DFT results

| Formula | Space group | Case | Functional | Remark | Result |
|---|---|---|---|---|---|
| Mn4LiO8 | R-3m, #166 | +2% uniaxial strain along [0001] | GGA-PBEsol | doubtful | density of states within about 0.4 eV of the Fermi level 0.311 states/eV per atom; spin polarisation near the Fermi level -98.78 % |
| Mn2NaK3F8 | P-3m1, #164 | - | PBE+U | - | lattice constant a 6.153 Å; lattice constant c 7.774 Å |